GGA-PBEsol gives wurtzite ZnO with Ti on 4.17% of the cation sites and compensating vacancies on 4.17% of the cation sites (stress-free, one quasi-random Zn44Ti2O48 cell) (remark: not checked against measurements) a longitudinal sound speed along c at open circuit of 5.98 km/s.
r2SCAN+rVV10 predicts that Ga-La co-doped wurtzite AlN with 16.7% Ga and 16.7% La on the cation sites (stress-free, one quasi-random Al32Ga8La8N48 cell) has a longitudinal sound speed along c at open circuit of 8.31 km/s.
r²SCAN gives wz-AlN with a cation-site Gd concentration of 25% (stress-free, one quasi-random Al36Gd12N48 cell) a longitudinal sound speed along c at open circuit of 7.66 km/s.
r²SCAN predicts that wz-GaN with a cation-site Y concentration of 8.33% ((0001) film at -2% biaxial strain, one quasi-random Ga44Y4N48 cell) (remark: not checked against measurements) has a longitudinal sound speed along c at open circuit of 7.77 km/s.
r2SCAN+rVV10 gives wurtzite AlN with Hf on 6.25% of the cation sites and compensating vacancies on 2.08% of the cation sites ((0001) film at -3% biaxial strain, one quasi-random Al44Hf3N48 cell) (remark: not checked against measurements) a longitudinal sound speed along c at open circuit of 10.28 km/s.
GGA-PBEsol gives wz-ZnO with a cation-site Mg concentration of 50% (stress-free, one quasi-random Zn24Mg24O48 cell) (remark: not checked against measurements) a longitudinal sound speed along c at open circuit of 6.91 km/s.
r²SCAN gives wurtzite AlN with La on 8.33% of the cation sites, with the dopants filling adjacent basal planes in turn (stress-free, Al44La4N48 cell) a longitudinal sound speed along c at open circuit of 9.64 km/s.
HSE06 predicts that wurtzite Al0.75Sc0.25N with Mg on 2.08% of the cation sites and O on 2.08% of the anion sites (stress-free, one quasi-random Al35Sc12MgN47O cell) has a longitudinal sound speed along c at open circuit of 9.31 km/s.
LDA gives Zn-Si co-doped wurtzite Al$_{0.75}$Sc$_{0.25}$N with 2.08% Zn and 2.08% Si on the cation sites (stress-free, one quasi-random Al34Sc12SiZnN48 cell) a longitudinal sound speed along c at open circuit of 9.08 km/s.
LDA predicts that Mg-Si co-doped wurtzite GaN with 8.33% Mg and 8.33% Si on the cation sites (stress-free, one quasi-random Ga40Mg4Si4N48 cell) (remark: not checked against measurements) has a longitudinal sound speed along c at open circuit of 8.23 km/s.
r2SCAN+rVV10 predicts that Li-In co-doped wurtzite ZnO with 8.33% Li and 8.33% In on the cation sites (stress-free, one quasi-random Zn40Li4In4O48 cell) (remark: not checked against measurements) has a longitudinal sound speed along c at open circuit of 5.77 km/s.
GGA-PBEsol gives wz-Al$_{0.75}$Sc$_{0.25}$N with Zr and compensating vacancies on 12.5% and 4.17% of the cation lattice sites, respectively (stress-free, one quasi-random Al28Sc12Zr6N48 cell) a longitudinal sound speed along c at open circuit of 7.93 km/s.
GGA-PBEsol predicts that Sc-doped wurtzite AlN (25% of cations replaced), dopants in full columns along [0001] (stress-free, Al36Sc12N48 cell) has a longitudinal sound speed along c at open circuit of 9.20 km/s.
r²SCAN gives wz-AlN with a cation-site Er concentration of 4.17% (stress-free, one quasi-random Al46Er2N48 cell) a longitudinal sound speed along c at open circuit of 10.26 km/s.
r²SCAN predicts that wz-Al$_{0.67}$Sc$_{0.33}$N with a cation-site Y concentration of 16.7% ((0001) film at -3% biaxial strain, one quasi-random Al24Sc16Y8N48 cell) (remark: not checked against measurements) has a longitudinal sound speed along c at open circuit of 8.07 km/s.
r2SCAN+rVV10 predicts that wurtzite Zn$_{0.67}$Mg$_{0.33}$O with 4.17% uncompensated vacancies on the oxygen sublattice (stress-free, one quasi-random Zn32Mg16O46 cell) (remark: not checked against measurements) has a longitudinal sound speed along c at open circuit of 6.48 km/s.
LDA gives wz-Zn$_{0.67}$Mg$_{0.33}$O with Y and compensating vacancies on 12.5% and 6.25% of the cation lattice sites, respectively (stress-free, one quasi-random Zn23Mg16Y6O48 cell) (remark: not checked against measurements) a longitudinal sound speed along c at open circuit of 6.06 km/s.
r2SCAN+rVV10 gives wz-Al$_{0.67}$Sc$_{0.33}$N with a cation-site La concentration of 8.33% ((0001) film at -3% biaxial strain, one quasi-random Al28Sc16La4N48 cell) (remark: not checked against measurements) a longitudinal sound speed along c at open circuit of 8.49 km/s.
r2SCAN+rVV10 predicts that wurtzite ZnO with Li on 16.7% of the cation sites and Al on 16.7% of the cation sites (stress-free, one quasi-random Zn32Li8Al8O48 cell) (remark: not checked against measurements) has a longitudinal sound speed along c at open circuit of 6.46 km/s.
LDA gives wurtzite AlN with In on 8.33% of the cation sites and La on 8.33% of the cation sites (stress-free, one quasi-random Al40In4La4N48 cell) a longitudinal sound speed along c at open circuit of 8.92 km/s.
HSE06 gives wz-Ga$_{0.75}$Sc$_{0.25}$N with a cation-site In concentration of 8.33% (stress-free, one quasi-random Ga32Sc12In4N48 cell) (remark: not checked against measurements) a longitudinal sound speed along c at open circuit of 7.20 km/s.
HSE06 gives Zn-Si co-doped wurtzite GaN with 8.33% Zn and 8.33% Si on the cation sites (stress-free, one quasi-random Ga40Zn4Si4N48 cell) (remark: not checked against measurements) a longitudinal sound speed along c at open circuit of 8.19 km/s.
GGA-PBEsol gives wz-Al$_{0.75}$Sc$_{0.25}$N with a cation-site Lu concentration of 4.17% (stress-free, one quasi-random Al34Sc12Lu2N48 cell) a longitudinal sound speed along c at open circuit of 8.39 km/s.
GGA-PBEsol gives Ca-Ti co-doped wurtzite GaN with 8.33% Ca and 8.33% Ti on the cation sites ((0001) film at -2% biaxial strain, one quasi-random Ga40Ca4Ti4N48 cell) (remark: not checked against measurements) a longitudinal sound speed along c at open circuit of 7.59 km/s.
r²SCAN gives Zn-Hf co-doped wurtzite AlN with 8.33% Zn and 8.33% Hf on the cation sites ((0001) film at +1% biaxial strain, one quasi-random Al40Zn4Hf4N48 cell) (remark: not checked against measurements) a longitudinal sound speed along c at open circuit of 8.81 km/s.
HSE06 predicts that wurtzite Al$_{0.67}$Sc$_{0.33}$N carrying Si on the cation sublattice at 4.17% site occupancy and C on the anion sublattice at 4.17% site occupancy (stress-free, one quasi-random Al30Sc16Si2C2N46 cell) has a longitudinal sound speed along c at open circuit of 8.92 km/s.
r2SCAN+rVV10 predicts that Ca-Zr co-doped wurtzite GaN with 8.33% Ca and 8.33% Zr on the cation sites ((0001) film at -2% biaxial strain, one quasi-random Ga40Ca4Zr4N48 cell) (remark: not checked against measurements) has a longitudinal sound speed along c at open circuit of 7.61 km/s.
LDA gives Mg-Si co-doped wurtzite AlN with 8.33% Mg and 8.33% Si on the cation sites ((0001) film at -2% biaxial strain, one quasi-random Al40Mg4Si4N48 cell) (remark: not checked against measurements) a longitudinal sound speed along c at open circuit of 11.22 km/s.
GGA-PBEsol predicts that wurtzite AlN with Be on 4.17% of the cation sites and Hf on 4.17% of the cation sites (stress-free, one quasi-random Al44Be2Hf2N48 cell) has a longitudinal sound speed along c at open circuit of 9.86 km/s.
r²SCAN predicts that Zn-Sn co-doped wurtzite GaN with 12.5% Zn and 12.5% Sn on the cation sites (stress-free, one quasi-random Ga36Zn6Sn6N48 cell) (remark: not checked against measurements) has a longitudinal sound speed along c at open circuit of 7.53 km/s.
GGA-PBEsol gives wz-ZnO with a cation-site Be concentration of 8.33% ((0001) film at -1% biaxial strain, one quasi-random Zn44Be4O48 cell) (remark: not checked against measurements) a longitudinal sound speed along c at open circuit of 6.73 km/s.
r²SCAN gives Zn-Sn co-doped wurtzite AlN with 25% Zn and 25% Sn on the cation sites (stress-free, one quasi-random Al24Zn12Sn12N48 cell) a longitudinal sound speed along c at open circuit of 8.05 km/s.